Computed values

formula  symmetry  functional  remark  ΔE_f [eV atom⁻¹]
Ba2CaO6Os  #87  AM05  not the ground state; doubtful: it includes the strain energy of another functional's geometry  -2.40
LiO6ScTi2  #146  DFT (PBEsol)  -  -3.14